Within HSE, an isolated sheet of As2Si3O9 [P6_3/m] (1 layer) is found to have an ionization energy of 7.85 eV.

Within PBE+D3(BJ), a sheet of InGa2Se2S [Cm] (1 layer) is found to have an ionization energy of 5.88 eV.

The (110) facet of fcc LaH3 (5.9 Å film) was studied in LDA, where its ionization energy equals 2.89 eV.

Within GGA-PBE, the (100) facet of YSc2In3N6 [C2/m] (7.0 Å film) is found to have an ionization energy of 4.26 eV.